Computed values

Formula & Space group & Theory & Result \\
\hline
cubic SnPdCoSc & F-43m & r²SCAN & DOS at E_F with SOC 0.39 per eV per atom \\
tetragonal CdPt5P & P4/mmm & r²SCAN & DOS at E_F with SOC 0.42 per eV per atom \\
tetragonal Ir6NpU & P4/mmm & r²SCAN & DOS at E_F with SOC 0.61 per eV per atom \\
monoclinic CuHf2Si2 & C2/m & r²SCAN & DOS at E_F with SOC 0.36 per eV per atom; binding energy per atom relative to free atoms (SOC included) 5.77 eV per atom \\
Sr2Ir3ZnSn4 & P-4m2 & r²SCAN & DOS at E_F with SOC 0.59 per eV per atom \\
MgPt5Bi & P4/mmm & r²SCAN & DOS at E_F with SOC 0.48 per eV per atom \\
monoclinic Pd2Ni2TiHf2As4 & Pm & r²SCAN & DOS at E_F with SOC 0.14 per eV per atom \\
tetragonal GaIr2Li4Si & P-4m2 & r²SCAN & DOS at E_F with SOC 0.29 per eV per atom \\